Formula & Symmetry & Case & Method & Remark & Result & expt. \\
\hline
orthorhombic AgMg2InS4 & Pmn2_1, no. 31 & - & the Wannier-Mott model (on r2SCAN's masses and permittivity) & by the Wannier-Mott model & calculated E_b of the optical-gap exciton 0.11 eV & - \\
Ba2Ga6O11 & Pnnm & - & PBE0 & - & calculated VBM–CBM gap 5.29 eV & - \\
tetragonal DyNbO4 & I4_1/a, no. 88 & - & PBE0 & - & atomic volume 12.3 A^3/atom & - \\
orthorhombic Tm2Te5 & Cmcm, no. 63 & (010) surface plane & r2SCAN+rVV10 & - & electron work function 4.92 eV & - \\
CsGaS2-mC16 & C2/c & - & derived from AMSET without the carriers' screening of phonons (r2SCAN's bands fitted to HSE06's, with spin-orbit coupling), and from the phonons' Boltzmann equation (r2SCAN) & - & maximum n-type thermoelectric figure of merit at 600 K (κ_L scaled from 300 K) 0.237 & - \\
orthorhombic InO(OH) & Pmn2_1, no. 31 & (001) surface plane & r2SCAN+rVV10 & may be polar & surface energy 1.13 J/m2 & - \\
orthorhombic SmTaN2 & Pnma, no. 62 & - & r2SCAN, for the best-conducting or the mean polarisation & above a zero of ε1 at 2.41 eV that is too damped to count & lowest plasmon resonance energy (max-conductivity or avg. polarization) 3.13 eV & - \\
rhombohedral ZnPtO3 & R-3, no. 148 & - & r2SCAN+rVV10 & - & largest eigenvalue of κ_lat (r2SCAN, phonon BTE, T = 300 K) 15.50 W/(m·K) & - \\
tetragonal LiLuF4 & I4_1/a, no. 88 & - & PBE0 & - & calculated VBM–CBM gap 10.74 eV & band gap 10.4 eV (scheelite, single crystal) \\
Al2GeSe & P-4m2 & - & HSE06 & - & magnetic moment per atom 0.00 μ_B/atom & - \\
Ca2Mn3O8 & C2/m & - & r2SCAN+U & - & volumetric mass density 4.13 g cm⁻³; energy relative to competing phases -53 meV atom⁻¹ & - \\
Ta3Pd2 & I4/mmm & (001) surface & r2SCAN+rVV10 & - & electron work function 4.54 eV & - \\
orthorhombic WSeS & Pnma, no. 62 & - & r2SCAN+rVV10 & - & atomic volume 19.5 A^3/atom & - \\
monoclinic CoPd3Bi8 & P2/m, no. 10 & - & r2SCAN+rVV10 & - & magnetic moment per atom 0.00 μ_B/atom & - \\
In6Ti2O13 & R-3 & - & Boltzmann equation in r2SCAN & - & coherence fraction κ_C/(κ_P + κ_C) at 300 K from r2SCAN BTE calculations 9.53 %; κ_L anisotropy (max/min) at 300 K from the r²SCAN phonon BTE 1.02; minimum over directions of the lattice thermal conductivity κ_l at 300 K from r2SCAN Boltzmann transport 4.66 W/(m·K); average relative linewidth ⟨Γ/ω⟩ at 300 K from the r2SCAN phonon Boltzmann equation 2.26 %; Tr(κ_L)/3 (r2SCAN, T = 300 K) 4.71 W/(m·K) & - \\
orthorhombic ordered MgTe0.75S0.25 & Pmm2, no. 25 & - & Boltzmann equation in r2SCAN+rVV10 & - & coherence fraction κ_C/(κ_P + κ_C) at 300 K from r2SCAN BTE calculations 0.94 %; κ_L anisotropy (max/min) at 300 K from the r²SCAN phonon BTE 1.37; vdW-corrected r2SCAN phonon thermal conductivity κ_ph in the direction of poorest heat conduction at 300 K 7.00 W/(m·K); average relative linewidth ⟨Γ/ω⟩ at 300 K from the r2SCAN phonon Boltzmann equation 0.87 %; orientation-averaged phonon thermal conductivity at 300 K from r²SCAN Boltzmann transport calculations 7.91 W/(m·K) & - \\
trigonal ordered GaSe0.5S0.5 & P-3m1, no. 164 & - & HSE06 & - & N_v*K* for holes (HSE06) 2.7; hole mass m_h along the lowest-mass direction with the HSE06 hybrid functional 0.19 m_e; largest principal hole effective mass (HSE06) 2.00 m_e; minimum vertical separation between the two highest valence bands near the VBM (HSE06) 0.67 eV; assured p-type complexity factor at the HSE06 level 2.7; assured hole density-of-states effective mass (HSE06) 0.91 m_e & - \\
orthorhombic MgHg2Te3 & Imm2, no. 44 & (100) surface plane & r2SCAN+rVV10 & - & surface energy 0.33 J/m2 & - \\
Ni5SnAs2 & I4/mmm & - & r2SCAN+rVV10 & - & magnetic moment per atom 0.00 μ_B/atom & - \\
monoclinic Ba2MgCoV2F14 & C2/c, no. 15 & temperature: 300, mass of: Mg, mass: 87.6 & Boltzmann equation in r2SCAN+U, with Mg's mass set to 87.6 & without scattering by spins & orientation-averaged phonon thermal conductivity at 300 K from the Boltzmann transport equation using r²SCAN+U and a modified mass for one element 0.98 W/(m·K); maximum directional κ_lat at T = 300 K from the phonon BTE with r²SCAN+U force constants and an artificial mass for one element 1.15 W/(m·K); lattice thermal conductivity along the least conductive direction at 300 K (BTE, r2SCAN+U, atomic mass of one element modified) 0.73 W/(m·K); ratio of highest to lowest directional lattice thermal conductivity at 300 K from the Boltzmann transport equation with r2SCAN+U and a modified atomic mass for one element 1.59; r2SCAN+U BTE mean phonon thermal conductivity κ_ph at 300 K with no isotope disorder and the mass of one element substituted 0.98 W/(m·K); r²SCAN+U phonon BTE thermal conductivity in the a direction at 300 K with a modified mass for one atomic species 0.73 W/(m·K) & - \\
orthorhombic As4Se3 & Pnma, no. 62 & - & HSE06+D3 & - & highest zone-centre vibrational wavenumber from HSE06, excluding the LO shift 295 cm-1; HSE06-calculated scattering efficiency S of the strongest Raman band above 50 cm⁻¹ 20468.2 10⁻⁹ per cm and steradian; area of the most intense Raman band as a percentage of the total spectral area (HSE06) 56 %; sum of HSE06 scattering efficiencies of all Raman peaks above 50 cm⁻¹ excluding longitudinal optical phonons 36700.4 10⁻⁹ per cm and steradian; position of the strongest Raman peak (HSE06) 240 cm-1 & - \\
cubic Ni7Ge & Fm-3m, no. 225 & - & PBEsol & - & maximum magnetic moment on an individual atom 0.56 Bohr magnetons; saturation magnetization 0.34 T; magnitude of the spin polarisation of the Fermi-level density of states 73 %; magnetic energy difference ΔE = E_other − E_FM (lowest-energy other order) 12 meV per magnetic atom & - \\
rhombohedral Fe4Ir & R-3m, no. 166 & - & r2SCAN+rVV10 & - & calculated VBM–CBM gap 0.00 eV & - \\
orthorhombic YMoC2 & Pnma, no. 62 & (001) surface plane & r2SCAN & - & surface energy 1.77 J/m2 & - \\
tetragonal Ag2CuAsTe4 & I-42m, no. 121 & - & the Boltzmann equation for a metal (on r2SCAN's electron-phonon coupling, with PBEsol's spin-orbit correction) & - & electronic mean free path ℓ at T = 300 K from r²SCAN, with any spin–orbit coupling correction included 3.3 nm; phonon-limited electrical resistivity at 300 K (r2SCAN, including any spin-orbit correction) 166.33 micro-ohm cm; 300 K resistivity of 8-nm-wide square nanowires from r2SCAN, corrected for spin-orbit interaction where applicable 194.0 micro-ohm cm; Drude relaxation time at 300 K 9.2 fs; resistivity along the most resistive direction divided by that along the least resistive (r²SCAN, any spin-orbit correction included) 1.58; ρ_ph(300 K) along the best-conducting direction (r2SCAN, SOC-corrected where applicable) 145.94 micro-ohm cm & - \\
AgSbTe & C2/m & (100) surface & r2SCAN & - & electron work function 4.48 eV & - \\
smithsonite (ZnCO3) & - & - & optB86b-vdW & - & volumetric mass density 4.40 g cm⁻³; energy relative to competing phases -91 meV atom⁻¹ & density 4.398 g/cm³ (rhombohedral) \\
PbCu2O2 & C2/c & - & r2SCAN & - & formation energy from the elements -0.79 eV/atom & - \\
LiNb2Se4 & P-3m1 & - & r2SCAN+rVV10 & - & volumetric mass density 6.13 g cm⁻³; energy relative to competing phases 19 meV atom⁻¹; atomisation energy per atom 4.86 eV/atom; electronic DOS g(E_F) 0.49 per eV per atom & - \\
cubic BaF2 & Fm-3m & - & DD-RSH-CAM with spin-orbit coupling & - & calculated VBM–CBM gap 12.42 eV & band gap 11.0 eV (cubic fluorite) \\
MgNiGe & Pnma & - & r2SCAN & - & formation energy from the elements -0.36 eV/atom & - \\
ErBiTe3 & R3m & - & r2SCANh & - & atomic volume 35.0 A^3/atom & - \\